First-principles data

MACE-MPA-0 (machine-learned potential) gives a Si atom occupying a Ga lattice site (site 1 of 2) in Ga4Al2P3As3 [P-4m2] (site fraction 1/16) a substitution energy of 0.7 eV. mBEEF predicts that a slab model of the (100) surface of BaRhPdSb2 (slab thickness of about 9 Å, indexed in the ordered cell, Rh atoms nearest the surface replaced with Ni) has a vacuum work function of 3.9 eV. PET-OMAD-S (machine-learned potential) gives Mg3Pb4Se7 [C2/m] a V/N of 25 Å³ per atom. r2SCAN predicts that Ni7Sn [P-6m2] has a unit-cell edge length a of 5.090 angstrom and a unit cell dimension c of 4.144 angstrom. r2SCAN+D3(BJ)-ATM predicts that a Sb atom occupying a Ge lattice site in Sc2V2GeSi [P4mm] (site fraction 1/4) has a substitution energy of 0.3 eV. r2SCAN gives the Zr3IrGa5 (10-10) surface [P-62m] (5.7 Å thick) a mean nearest-neighbour (NN) spacing of 2.618 angstrom, a z_max − z_min of the slab's atomic positions of 4.453 angstrom and a shortest nearest-neighbor distance of 2.587 angstrom. PET-OMat-S (machine-learned potential) gives La5Ag4Sn [P4/mmm] (remark: without LO-TO splitting) a maximum zone-center phonon frequency (no LO-TO splitting) of 121 1/cm. HSE06 predicts that Hg2Zn3Se5 [Cm] has a theoretical largest gap near EF of 1.111 eV and a theoretical E_LUMO − E_HOMO of 1.111 eV.